Computed values

At the DFT-r2SCAN level, SrCaGa4 (Immm) shows a Ca quadrupolar coupling constant C_Q (absolute value) of 0.075 MHz, a Ca NQR frequency ν_NQR (highest line) of 0.016 MHz, a V_zz(Ga) of 4.56 ×10²¹ V/m², a η_Q(Ga) of 0.07, a Ga quadrupolar coupling constant C_Q (absolute value) of 18.9 MHz and a Ga NQR frequency ν_NQR (highest line) of 9.44 MHz. According to DFT-r2SCAN, orthorhombic LaCe₂RhPd₂Pb₃ (Amm2) has a V_zz(La) of 4.02 ×10²¹ V/m², a η_Q(La) of 0.19, a La quadrupolar coupling constant C_Q (absolute value) of 20.0 MHz, a La NQR frequency ν_NQR (highest line) of 4.27 MHz, a V_zz(Rh) of 4.11 ×10²¹ V/m² and a η_Q(Rh) of 0.30. According to r2SCAN shifted to the HSE06 gap, langasite-type Ba₃Ga₃TaSi₂O₁₄ has a long-wavelength refractive index of 1.78, an optical permittivity ε_opt of 3.18, a refractive index at a wavelength of 589 nm of 1.81, a birefringence Δn at long wavelengths of 0.031, a double refraction for 589 nm light of 0.034 and a reciprocal dispersive power of 49. According to r2SCAN+rVV10, CuMoTeO6 (P21212) has a CBM effective mass of 5.60 mₑ. At the DFT-r2SCAN level, cubic Sc₆Ni₇Zn₁₆ (Fm3̄m) shows an elastic constant C11 of 151 GPa, an elastic constant C12 of 102 GPa and an elastic constant C44 of 78.7 GPa. At the DFT-r2SCAN level, hexagonal Hf₃NiAl₃Ge₂ (P6̄2m) shows an abs. cross section per particle volume (small sphere in water, 400–700 nm) of 11 μm²/μm³ and an abs. cross section per particle volume (small sphere in water, 700–1350 nm) of 4.3 μm²/μm³. According to DFT-r2SCAN, monoclinic AcWO₄F (C2/m) has a hole effective mass at 20° from the c* axis of 12 mₑ and a hole effective mass along a direction 9° from [101̄] of 18 mₑ. At the DFT-r2SCAN level, hexagonal BaC₆ (P6₃/mmc) shows an elastic constant C11 of 653 GPa, an elastic constant C12 of 81.7 GPa, an elastic constant C13 of 21.4 GPa, an elastic constant C33 of 134 GPa and an elastic constant C44 of 17.7 GPa. According to DFT-r2SCAN, trigonal Cu₂ScAlO₄ (P3̄m1) has a formation energy of -2.36 eV atom⁻¹. According to DFT-r2SCAN, Ti6PtSe2 (P-62m) has a formation energy of -0.82 eV atom⁻¹. According to DFT-HSE06, LaSc3Te6 (P21/m) has a calculated energy band gap of 0.49 eV. At the DFT-r2SCAN level, orthorhombic Mg₃Al (Imm2) shows an abs. cross section per particle volume (small sphere in water, 400–700 nm) of 4.8 μm²/μm³ and an abs. cross section per particle volume (small sphere in water, 700–1350 nm) of 1.1 μm²/μm³. According to DFT-r2SCAN, rhombohedral BaBiO₃ (R3̄) has a mean Ba Bader volume of 24.0 Å³, a mean Bi Bader volume of 14.5 Å³ and a mean O Bader volume of 14.8 Å³. According to r2SCAN+U, monoclinic Sr₇CaCo₃Fe₅O₂₄ (Cm) has a Fermi-level DOS projected onto Sr 4d orbitals (per eV per Sr atom) of 0.002, a Fermi-level DOS projected onto Ca 3d orbitals (per eV per Ca atom) of 0.002, a Fermi-level DOS projected onto Co 3d orbitals (per eV per Co atom) of 0.13, a Fermi-level DOS projected onto Fe 3d orbitals (per eV per Fe atom) of 0.10 and a Fermi-level DOS projected onto O 2p orbitals (per eV per O atom) of 0.14. At the DFT-r2SCAN level, rhombohedral YScN₂ (R3̄m) shows a 4d orbital population per Y atom (occupied states) of 1.5, a centroid of the occupied Y 4d PDOS (E_VBM = 0) of -2.36 eV, a 3d orbital population per Sc atom (occupied states) of 1.3, a centroid of the occupied Sc 3d PDOS (E_VBM = 0) of -2.16 eV, a 2p orbital population per N atom (occupied states) of 4.2 and a centroid of the occupied N 2p PDOS (E_VBM = 0) of -2.13 eV. According to DFT-r2SCAN, Fe3Si (Immm) has a spectral extent of optical hyperbolicity of 0.00 eV and an average interband ε₂ between 800 and 2500 nm of 30. At the DFT-r2SCAN level, cubic Ba₂AlIrO₆ (Fm3̄m) shows an atomic volume of 12.3 Å^3/atom. According to DFT-r2SCAN, tetragonal Sr₂TaPt₇P₃ (I4̄m2) has a mean Sr Bader volume of 16.2 Å³, a mean Ta Bader volume of 12.1 Å³, a mean Pt Bader volume of 19.8 Å³ and a mean P Bader volume of 15.9 Å³. According to r2SCAN+rVV10, triclinic ZnGeF₄ (P1̄) has an electron effective mass along an axis tilted 13 degrees from [011̄] of 0.50 mₑ, an electron effective mass along an axis tilted 21 degrees from [110] of 0.80 mₑ and a conduction-band effective mass 21° off the bc-plane normal of 1.2 mₑ. According to r2SCAN+rVV10, Cs3Bi5Cu2S10 (Pnnm) has a pressure derivative of the band gap of 33.3 meV/GPa, a calculated V(dE_g/dV) of -1.13 eV and a bulk modulus (K) of 33.9 GPa. At the DFT-r2SCAN level, tetragonal EuYTl₂ (P4/mmm) shows a free-carrier plasma energy without interband screening of 4.27 eV, an unscreened plasma energy (minimum over polarisation directions) of 3.80 eV, a lowest plasmon frequency of 10.65 eV, a Q_LSP (−ε′/ε″) at 633 nm of 0.24, a solar absorptance α_s (opaque) of 39 % and a luminous transmittance of a 10 nm thick film of 22 %. At the r2SCAN+rVV10 level, K3TlIn2Br6 (C2/m) shows an atomic volume of 35.4 Å^3/atom. According to DFT-r2SCAN, LuYO3 (P63/mmc) has a ΔE(VB1–VB2) of 0.32 eV. At the DFT-r2SCAN level, rhombohedral Pd₃Ga₂ (R3̄m) shows a 4d orbital population per Pd atom (occupied states) of 9.3, a mean energy of the filled palladium 4d states measured from the Fermi level of -3.31 eV, a 4s orbital population per Ga atom (occupied states) of 1.1, a mean energy of the filled gallium 4s states measured from the Fermi level of -7.13 eV, a 4p orbital population per Ga atom (occupied states) of 2.1 and a mean energy of the filled gallium 4p states measured from the Fermi level of -4.11 eV.